formula; space group; theory; remark; formation energy referenced to the I4/mmm phases of TaGe₂ and TaSi₂ [meV/atom]
TaSiGe; No. 42; LDA; doubtful: it includes the strain energy of another functional's geometry; 19.88